Crystal & Symmetry & Case & Method & Result \\
\hline
Ni2GaSb & Pmn21 & -1.2% uniaxial strain along [001] & MACE-MPA-0 (machine-learned potential) & atomic volume 15 Å³ per atom \\
cubic TaAs & Fm-3m, cubic & - & PBE & bulk modulus K 156 GPa \\